Simulation summary

formula	symmetry	case	theory	result
silver copper phosphide (AgCu5P)	P4/mmm, No. 123	point defect Te_P, substitution level 1/4	r²SCAN	N(E) within ~0.4 eV of E_F 0.317 states/eV per atom
calcium yttrium selenide (CaYSe2)	P4/mmm, No. 123	-	HISS	N(E) within ~0.4 eV of E_F 0.259 states/eV per atom; Hill shear modulus 44.81 GPa; Hill Young's modulus E_H 110.7 GPa; C11 124.7 GPa; C12 66.84 GPa; C13 19.97 GPa